- SrB2C2(100) slab in I4/mcm, slab thickness = 10.8 Å: GAM VBM depth below vacuum 4.28 eV
- NiSiSe, film, in (100) orientation,, ~8 Å thick, outermost Se replaced by S: MGGAC VBM depth below vacuum 4.98 eV
- CdSnS2(11-20) slab in P63mc, slab thickness = 4.0 Å: LDA VBM depth below vacuum 5.40 eV
- ordered W0.5Mo0.5SeTe, neutral W on the Mo site (W(Mo)) in a sheet, 36-site supercell: TM VBM depth below vacuum 4.96 eV
- CaLa2ThN4(100) slab in I4/mmm, slab thickness = 7.7 Å: PBEsol VBM depth below vacuum 2.81 eV
- Cs2TlRuF6(110) slab in Fm-3m, slab thickness = 6.5 Å: r2SCAN VBM depth below vacuum 3.85 eV
- AgHgSI(010) slab in P212121, slab thickness = 3.8 Å: PBEsol VBM depth below vacuum 5.51 eV
- Bi2Te2Se(010) slab in P21/m, slab thickness = 6.5 Å: HSE06 (remark: doubtful: the cell's symmetry or starting geometry may have kept it from a lower structure) VBM depth below vacuum 5.38 eV